- rhombohedral Cs2KCu3P2 [#166]: r²SCAN+rVV10 P 3p electron count per atom (filled states) 4.5, DOS-weighted average of E − E_VBM over occupied P 3p states -2.02 eV